Computed values

GGA-PBEsol run on Pd₆Cu₂AuZn₃ intermetallic (space group Cmmm, orthorhombic) (remark: doubtful) finished: mixing enthalpy with respect to P4/mmm Pd₂AuZn and P4/mmm Pd₂CuZn = 18.61 meV atom⁻¹